r²SCAN predicts that Zr2Ti2Co in C2/m has a Zr 4d electron count per atom (filled states) of 3.2, an occupied Zr 4d band center relative to the Fermi level of -1.65 eV, a Ti 3d electron count per atom (filled states) of 2.9, an occupied Ti 3d band center relative to the Fermi level of -1.33 eV, a Co 3d electron count per atom (filled states) of 7.9 and an occupied Co 3d band center relative to the Fermi level of -2.17 eV. r²SCAN predicts that Sr8AgGa2 in C2/m has an Ag 4d electron count per atom (filled states) of 9.9, an occupied Ag 4d band center relative to the Fermi level of -4.64 eV, a Ga 4s electron count per atom (filled states) of 1.7, an occupied Ga 4s band center relative to the Fermi level of -5.54 eV, a Ga 4p electron count per atom (filled states) of 3.7 and an occupied Ga 4p band center relative to the Fermi level of -0.87 eV. r2SCAN+U predicts that Li₄CoPtO₆ in C2, #5 has a Co 3d electron count per atom (filled states) of 6.9, a DOS-weighted average of E − E_VBM over occupied Co 3d states of -4.03 eV, a Pt 5d electron count per atom (filled states) of 7.6, a DOS-weighted average of E − E_VBM over occupied Pt 5d states of -3.81 eV, an O 2p electron count per atom (filled states) of 5.1 and a DOS-weighted average of E − E_VBM over occupied O 2p states of -3.35 eV. r²SCAN gives AmB2O4Cl in P-1 an Am 6d electron count per atom (filled states) of 1.1, a DOS-weighted average of E − E_VBM over occupied Am 6d states of -4.09 eV, an Am 5f electron count per atom (filled states) of 6.2, a DOS-weighted average of E − E_VBM over occupied Am 5f states of -0.61 eV, a B 2p electron count per atom (filled states) of 1.1 and a DOS-weighted average of E − E_VBM over occupied B 2p states of -6.78 eV. r²SCAN predicts that TiTa₂C₃ in Immm, #71 has a Ti 3d electron count per atom (filled states) of 2.7, an occupied Ti 3d band center relative to the Fermi level of -3.91 eV, a Ta 5d electron count per atom (filled states) of 3.7, a C 2p electron count per atom (filled states) of 3.4 and an occupied C 2p band center relative to the Fermi level of -4.51 eV. r²SCAN predicts that Mg₂Rh₅BeB₂ in P4/mbm, #127 has a Rh 4d electron count per atom (filled states) of 8.4, an occupied Rh 4d band center relative to the Fermi level of -2.79 eV, a B 2p electron count per atom (filled states) of 2.4 and an occupied B 2p band center relative to the Fermi level of -4.63 eV. r²SCAN predicts that Y2Zn16In in R3m has an Y 4d electron count per atom (filled states) of 3.0, an occupied Y 4d band center relative to the Fermi level of -2.26 eV, a Zn 3d electron count per atom (filled states) of 10, an occupied Zn 3d band center relative to the Fermi level of -7.92 eV, an In 5s electron count per atom (filled states) of 1.5 and an occupied In 5s band center relative to the Fermi level of -6.47 eV. r²SCAN gives LuRh₄B₄ in I4₁/acd, #142 a B 2p electron count per atom (filled states) of 2.4 and an occupied B 2p band center relative to the Fermi level of -5.05 eV. r²SCAN predicts that HfZrTiRh in Imm2, #44 has a Rh 4d electron count per atom (filled states) of 8.3 and an occupied Rh 4d band center relative to the Fermi level of -3.17 eV. r²SCAN predicts that Gadox (Gd₂O₂S) has a S 3p electron count per atom (filled states) of 4.8 and a DOS-weighted average of E − E_VBM over occupied S 3p states of -1.42 eV. r2SCAN+U gives La4Mo2O11 in P42/n a La 5d electron count per atom (filled states) of 1.1, a DOS-weighted average of E − E_VBM over occupied La 5d states of -3.39 eV, a La 4f electron count per atom (filled states) of 0.2, a DOS-weighted average of E − E_VBM over occupied La 4f states of -2.37 eV, a Mo 4d electron count per atom (filled states) of 3.6 and a DOS-weighted average of E − E_VBM over occupied Mo 4d states of -4.45 eV. r²SCAN gives Ti₆MnIr₅ in Cmmm, #65 a Ti 3d electron count per atom (filled states) of 2.8, an occupied Ti 3d band center relative to the Fermi level of -3.00 eV, a Mn 3d electron count per atom (filled states) of 6.0, an occupied Mn 3d band center relative to the Fermi level of -1.77 eV, an Ir 5d electron count per atom (filled states) of 8.0 and an occupied Ir 5d band center relative to the Fermi level of -3.95 eV.